[DFT (r2SCAN)] Sr7H12Cl2 (space group P-6): shear modulus = 29.0 GPa, Young's modulus (Y) = 70.3 GPa, negative ratio of transverse to axial strain = 0.21, ρ_calc = 3.42 g/cm^3, B = 40.6 GPa, universal anisotropic index = 0.01